Calculated properties

HSE06 on r²SCAN geometries run on interstitial Li atom in fluorinated silicate glass (SiOF) containing 7% F, net charge +1, Fermi energy at midgap, cell average over ground-state sites (remark: not checked against measurements; the glass is a bond-switching model) finished: E_sol (ref. free Li atom) = -3.72 eV
r²SCAN+rVV10 on r²SCAN geometries run on Mo interstitial in a-Ga2O3, net charge +3, Fermi energy at midgap, cell average over ground-state sites (remark: not checked against measurements; a learned potential made the glass) finished: solution energy referenced to bulk Mo = -2.26 eV, E_sol (ref. free Mo atom) = -8.25 eV
optB86b-vdW on r²SCAN geometries run on ditantalum nitride (Ta2N) in P-31m, #162, W interstitial (W(i)) (remark: not checked against measurements; a lower, disordered structure isn't counted; it pushes an atom of N off its site) finished: solution energy of W relative to bulk W = 8.71 eV
PBEsol on rescaled r²SCAN geometries run on TiSi2 in Fddd, F trapped at a vacancy of Ti, F next to 1 Si and 1 Ti, including the vacancy's formation, F taken from F2 gas, removed Ti referred to the pure element (remark: not checked against measurements) finished: dissolution energy neglecting zero-point vibrations = 2.35 eV, ΔE_sol (with r2SCAN ZPE correction) = 2.37 eV
PBEsol on r²SCAN geometries run on interstitial Ru in a-SiCN:H with 21 at.% H, net charge +1, Fermi energy at midgap, cell average over ground-state sites (remark: not checked against measurements; the glass is a bond-switching model; the guest binds to a flaw of the glass in some cells; the glass settled further in some cells; this method may prefer other sites) finished: solution energy referenced to bulk Ru = 1.77 eV, E_sol (ref. free Ru atom) = -6.00 eV
PBE0-D3(BJ) on r²SCAN+rVV10 geometries run on a-SiOCN (11 at.% H, Si40O40N18C10H14 supercell), one H2 molecule, deepest energy well in a single cell, centered 2.95 Å from the closest atom of the undisturbed matrix, with a closest H–H contact of 2.84 Å (remark: not checked against measurements; the glass is a bond-switching model) finished: incorporation energy E_inc (free-gas reference, negative means bound) = -0.16 eV
PBEsol on r²SCAN geometries run on Co interstitial in a-GeSe2, net charge +2, Fermi energy at midgap, cell average over ground-state sites (remark: not checked against measurements; a learned potential made the glass; the guest binds to a flaw of the glass in some cells) finished: solution energy referenced to bulk Co = 1.33 eV, E_sol (ref. free Co atom) = -4.49 eV
r²SCAN on r²SCAN+rVV10 geometries run on carbon-doped oxide (SiCOH) with two CH3 for every three Si (amorphous Si27C18O45H54 model), one He atom, deepest energy well in a single cell, centered 2.96 Å from the closest atom of the undisturbed matrix, with a closest contact of 2.98 Å between He and O (remark: not checked against measurements; the glass is a bond-switching model) finished: incorporation energy E_inc (free-gas reference, negative means bound) = 0.00 eV
RPBE on rescaled r²SCAN geometries run on iridium (Ir) in Fm-3m, #225, F at a vacancy trap site, F coordinated by 9 Ir, vacancy formation energy included, F referenced to gas-phase F2 (remark: not checked against measurements) finished: dissolution energy neglecting zero-point vibrations = 2.02 eV, ΔE_sol (with r2SCAN ZPE correction) = 2.02 eV
RPBE on rescaled r²SCAN geometries run on copper dialuminide (CuAl2) in I4/mcm, #140, Cl interstitial (Cl(i)), energetically preferred site, Cl with 4 neighboring Al, referenced to Cl2 gas (remark: not checked against measurements) finished: dissolution energy neglecting zero-point vibrations = 1.34 eV, ΔE_sol (with r2SCAN ZPE correction) = 1.36 eV
r²SCAN+rVV10 on r²SCAN geometries run on an extra Ru atom in amorphous sp²-bonded BN, charge +1, Fermi level at mid-gap, mean over cells' lowest sites (remark: not checked against measurements; the glass is a bond-switching model; the glass settled further in some cells) finished: solution energy referenced to bulk Ru = 2.68 eV, E_sol (ref. free Ru atom) = -3.99 eV
HSE06 on r²SCAN geometries run on added Sb atom in organosilicate glass (SiCOH), methyl-to-silicon ratio 2:3, q = 0, ensemble mean over amorphous models, lowest-energy site in each (remark: not checked against measurements; the glass is a bond-switching model) finished: E_sol (ref. free Sb atom) = -0.24 eV